DFT results

Calculations on copper-site terbium in NbCu3Se2S2 (Cmm2, #35) (on the 4c site with fractional coordinates (0.25, 0.25, 0.48)) with r²SCAN with HSE06 band edges (remark: further charges may be stable; 4f levels left out) yield a charge-state transition level (2+/+) referenced to the VBM of 0.90 eV, a charge-state transition level (2+/+) under the CBM of 1.42 eV, a charge-state transition level (+/0) referenced to the VBM of 1.66 eV and a donor ionization energy (+/0) of 0.66 eV.
With HSE06, we obtain for the LaSi₂P₆(010) surface (Cmc2₁) (terminated by 3 P over LaP₃, from the bulk band edges) an electron affinity χ of 3.83 eV.
With r2SCAN, we obtain for neutral V_O in magnesium dimolybdate (P2₁/c) (Wyckoff 4e, x = 0.2, y = 0.62, z = 0.91, oxygen-rich growth conditions) an E_form of 4.09 eV.
Calculations on the CsCl-type RhHf(100) surface (terminated by a half-occupied layer of Rh over Hf) with r2SCAN yield a specific surface energy of 2.07 J m-2.
Calculations on N_Se in Zn₇MgSe₈ (F4̄3m) (Wyck. 16e, frac. coords [0.13, 0.13, 0.13]) with r²SCAN with HSE06 band edges (remark: further charges may be stable) yield an acceptor ionization energy (0/-) of 0.17 eV and a charge-state transition level (0/-) under the CBM of 2.33 eV.
Calculations on N_O in WSrON₂ (P1) (1a site at x = 0.77, y = 0.72, z = 0.27, in equilibrium with the competing phases the host would decompose into) with r²SCAN with HSE06 band edges yield a defect formation energy at the valence band maximum (q = +3) of 1.45 eV, a defect formation energy at the valence band maximum (q = +2) of 1.26 eV and a defect formation energy at the valence band maximum (q = -1) of 1.50 eV.
Calculations on the orthorhombic chrome carbide(101) surface (terminated by C over Cr, Cr and CrC) with r2SCAN yield a specific surface energy of 2.34 J m-2.
Calculations on Ge on Ga's site next to Zn on Ga's site in beta-Ga2O3 (C2/m) with PBE0 yield a charge-state transition level (2+/+) referenced to the VBM of 0.67 eV and a charge-state transition level (+/0) referenced to the VBM of 1.09 eV.